BEEF-vdW run on InBi₃Te₄ (space group I4/mmm), neutral point defect V_In, cell size N_atoms = 40 (remark: doubtful) finished: near-Fermi-level density of states (DOS, window half-width ≈ 0.4 eV) = 0.503 states/eV per atom
PBEsol run on Ba₅InSi₂ (space group I4/mcm), neutral point defect V_Si, cell size N_atoms = 32 finished: near-Fermi-level density of states (DOS, window half-width ≈ 0.4 eV) = 0.888 states/eV per atom
HSE06 run on Ti₆PdBi (space group Pm3̄), point defect Sb_Bi, on 1 of 4 sublattice sites finished: near-Fermi-level density of states (DOS, window half-width ≈ 0.4 eV) = 0.674 states/eV per atom
r2SCAN+SOC run on In₄Ga₃AlSe₈ (space group P4̄2m) finished: near-Fermi-level density of states (DOS, window half-width ≈ 0.4 eV) = 0.118 states/eV per atom
LDA run on Y₈C₄Bi (space group C2/m), neutral point defect V_Y (site 2 of 4), cell size N_atoms = 26 finished: near-Fermi-level density of states (DOS, window half-width ≈ 0.4 eV) = 0.684 states/eV per atom
HSE06 run on Fe₄PdNi₇ (space group P1̄) finished: near-Fermi-level density of states (DOS, window half-width ≈ 0.4 eV) = 0.321 states/eV per atom, electron spin polarization in an energy window around EF = -35.63 %, largest atomic spin magnetic moment = 3.373 Bohr magnetons
HSE06 run on A15 Nb3Pt (space group Pm-3n), Pb substituting for Nb, 1 in 24 finished: near-Fermi-level density of states (DOS, window half-width ≈ 0.4 eV) = 0.714 states/eV per atom
HSE06 run on Nb6PtGe (space group Pm-3), neutral Ge vacancy, 32-atom cell finished: near-Fermi-level density of states (DOS, window half-width ≈ 0.4 eV) = 0.867 states/eV per atom